Calculated properties

Formula & Symmetry & Theory & Average distance d_avg from O to the 4 nearest atoms [angstrom] & Average distance d_avg from S to the 4 nearest atoms [angstrom] \\
\hline
Nb₂S₃O & Pm & r2SCAN+D3(BJ) & 2.227 & 2.605 \\